DFT results

monoclinic KBiCuBr₅ (C2/c) / r2SCAN+rVV10 / average Bader charge of K: 0.86 e / average Bader charge of Bi: 1.49 e / average Bader charge of Cu: 0.57 e / average Bader charge of Br: -0.59 e